Computed values

formula & symmetry & functional & longitudinal speed of sound in a polycrystal [km/s] & transverse speed of sound in a polycrystal [km/s] & elastic Debye temperature [K] & experimental value \\
\hline
WRe & Pm-3m & PET-OMAD-S (machine-learned potential) & 4.717 & 2.122 & 287.9 & W0.50Re0.50 (alloy, D8b (sigma), P42/mnm): Debye temperature 327 K (calorimetric, low-temperature limit) \\